Simulation summary

| Compound | Space group | Case | Theory | Ionization potential [eV] |
|---|---|---|---|---|
| cadmium(II) chloride (CdCl2) | P-4m2, #115 | two-dimensional crystal, 5-layer stack | PBE0@PBE | 9.19 |